Crystal  Symmetry  Theory  Remark  Result
Ti₂Ir  I4/mmm  r²SCAN  -  color coordinate L* 82; a* (CIELAB colour) -3; b* coordinate in CIELAB colour space 3; chroma (C*_ab) 5
La₂CoNi  P2₁/m  r²SCAN  -  ρλ along the worst axis 86.6 ×10⁻¹⁶ Ω m²
Ba₂In₅As₅  Pnma  r2SCAN+rVV10  -  energy offset between the first and second valence bands 0.00 eV
ZrCuZn₁₁  C2/m  r²SCAN  -  Zr 4d orbital occupancy per atom 3.9; centre of gravity of the occupied Zr 4d states with respect to the Fermi energy -1.93 eV; Cu 3d orbital occupancy per atom 9.8; centre of gravity of the occupied Cu 3d states with respect to the Fermi energy -3.67 eV; Zn 3d orbital occupancy per atom 10; centre of gravity of the occupied Zn 3d states with respect to the Fermi energy -7.88 eV
Cu₅SnGe  P4/mmm  r²SCAN  -  free-carrier plasma frequency 7.53 eV; √⟨v_F²⟩ 10.6 ×10⁵ m/s; electrical resistivity times electron MFP 9.45 ×10⁻¹⁶ Ω m²; min. plasma freq. 6.38 eV; maximum plasma frequency 8.05 eV; resistivity × MFP along the best axis 8.32 ×10⁻¹⁶ Ω m²
Ba₃Al₂P₄  Pnma  HSE06  -  calculated min. direct gap 2.00 eV; calculated E_g^SOC 2.00 eV
Zr₂AuGa₃  Cm  r²SCAN  -  g(E_F) 0.39 per eV per atom
Zr6RhAu  Pm-3  r²SCAN  -  EFG V_zz (Zr) 14.0 ×10²¹ V/m²; EFG asymmetry (Zr) 0.16; magnitude of the Zr quadrupole coupling constant 59.6 MHz; Zr NQR frequency ν_NQR (highest line) 17.8 MHz; EFG V_zz (Rh) 0.00 ×10²¹ V/m²; EFG V_zz (Au) 0.00 ×10²¹ V/m²
Sr₂Ir₂In₃  C2/m  r²SCAN  -  Ir 5d orbital occupancy per atom 8.4; centre of gravity of the occupied Ir 5d states with respect to the Fermi energy -2.04 eV; In 5s orbital occupancy per atom 1.3; centre of gravity of the occupied In 5s states with respect to the Fermi energy -5.78 eV; In 5p orbital occupancy per atom 2.3; centre of gravity of the occupied In 5p states with respect to the Fermi energy -2.81 eV
BaSrPd4Ge2  P-6m2  r²SCAN  -  magnitude of the Sr quadrupole coupling constant 51.8 MHz; Sr NQR frequency ν_NQR (highest line) 8.64 MHz; EFG V_zz (Ge) 8.40 ×10²¹ V/m²; EFG asymmetry (Ge) 0.00; magnitude of the Ge quadrupole coupling constant 39.8 MHz; Ge NQR frequency ν_NQR (highest line) 6.63 MHz
NaSrCuF₆  P312  r²SCAN  -  effective mass of electrons in the (001) plane 40 m_0
YSc₅  Cm  r²SCAN  -  EFG V_zz (Y) 1.63 ×10²¹ V/m²; EFG asymmetry (Y) 0.17
Hf3Pd2CuZn3  P-62m  r²SCAN  -  ρλ along the worst axis 28.6 ×10⁻¹⁶ Ω m²
C₂₈H₃₂MnN₁₀O₈  P-1  HSE06  -  calculated min. direct gap 3.70 eV
Ba₂GaSe₄  P2₁/c  r2SCAN+rVV10  -  bulk elastic modulus 36 GPa
Zr₂RuPd  P4/mmm  r²SCAN  -  ⟨q_Bader⟩(Zr) 1.53 e; ⟨q_Bader⟩(Ru) -1.63 e; ⟨q_Bader⟩(Pd) -1.43 e
CsY(SeO₃)Cl₂  P2₁/c  r2SCAN+rVV10  -  EFG V_zz (Cs) -6.69 ×10²¹ V/m²; EFG asymmetry (Cs) 0.94; magnitude of the Cs quadrupole coupling constant 0.555 MHz; Cs NQR frequency ν_NQR (highest line) 0.108 MHz; EFG V_zz (Y) 5.04 ×10²¹ V/m²; EFG asymmetry (Y) 0.87
Rb₃Cu₂NiCl₉  P-3m1  r2SCAN+U  -  formation energy -1.39 eV atom⁻¹
ZnAlCr₄S₈  F-43m  HSE06  -  calculated E_gap 0.00 eV
Mn₂Si  Pnma  r²SCAN  metallic, and in good metals electrons carry most of the heat  B/G 1.95; longitudinal sound velocity v_L 6.26 km s⁻¹; shear wave velocity 3.46 km s⁻¹; Debye sound velocity v_D 3.85 km s⁻¹; Debye characteristic temperature 496 K; minimal lattice thermal conductivity (k_min) 1.4 W/mK
Bi₁₄O₁₆(SeO₄)₅  C2  r²SCAN  -  crystal density 7.91 g/cm³
Sr2Mg6Al3  P-62m  r²SCAN  -  average QTAIM atomic volume of Sr 22.5 Å³; average QTAIM atomic volume of Mg 14.5 Å³; average QTAIM atomic volume of Al 55.3 Å³
Sr₂Pt₄ZnAl₃  P-4m2  r²SCAN  -  hyperbolic bandwidth 0.00 eV; average imaginary part of the interband relative permittivity (800–2500 nm) 38
BaAgP  Cmcm  r2SCAN+rVV10  -  Ba 5p orbital occupancy per atom 6.0; occupied Ba 5p band center relative to the valence band maximum -13.64 eV; Ag 4d orbital occupancy per atom 9.8; occupied Ag 4d band center relative to the valence band maximum -5.00 eV; P 3p orbital occupancy per atom 4.6; occupied P 3p band center relative to the valence band maximum -2.07 eV
YZn₁₃  Fm-3c  r²SCAN  -  elastic constant C11 172 GPa; elastic constant C12 58.3 GPa; elastic constant C44 35.4 GPa
Ce4PaS10  I4/m  HSE06  -  calculated min. direct gap 1.10 eV
Zr₁₀Ga₃Bi₃  P-62m  r²SCAN  -  EFG V_zz (Ga) 6.05 ×10²¹ V/m²; EFG asymmetry (Ga) 0.77; magnitude of the Ga quadrupole coupling constant 25.0 MHz; Ga NQR frequency ν_NQR (highest line) 13.7 MHz; EFG V_zz (Bi) 23.5 ×10²¹ V/m²; EFG asymmetry (Bi) 0.94
LiMgBr₃  C2/m  r2SCAN+rVV10  -  effective mass of electrons in the [101] direction 0.31 m_0; conduction-band effective mass along b 0.36 m_0; effective mass of electrons in the [10−1] direction 0.36 m_0
monoclinic CoGe  C2/m  r²SCAN  -  elastic constant C11 246 GPa; elastic constant C12 117 GPa; elastic constant C13 93.0 GPa; elastic constant C22 320 GPa; elastic constant C23 121 GPa; elastic constant C33 337 GPa
HfTaSn  P4/nmm  r²SCAN  elastically unstable  crystal density 12.8 g/cm³
CaCoIrP2  I-4m2  r²SCAN  -  elastic constant C11 264 GPa; elastic constant C12 72.0 GPa; elastic constant C13 65.3 GPa; elastic constant C33 162 GPa; elastic constant C44 88.3 GPa; elastic constant C66 61.9 GPa
Mg₂MnPd₄Sb  R-3m  r²SCAN  -  electronic density of states N(E_F) with SO coupling 0.29 per eV per atom